Computed values

MnNi (#65) by PBEsol (remark: doubtful) → calculated density 8.505 g/cm3, mean nearest-neighbour distance 2.459 Å, cell parameter a 3.591 Å, lattice parameter b 10.75 Å, c 3.449 Å, ⟨d⟩ from the Ni site to its 12 NNs 2.504 Å
RbLiCuAs (P21/m), +3% biaxial strain in the (001) plane, other dimensions held by evGW0@PBEsol → theoretical bandgap energy 1.10 eV
zinc-blende CdS (#216) by PBEsol → theoretical bandgap energy 1.01 eV; vs experimental value: band gap 2.4 eV (sphalerite)
Ga<sub>4</sub>AlAsP<sub>4</sub> (#44) by r2SCAN (remark: doubtful) → electron effective mass 0.33 m0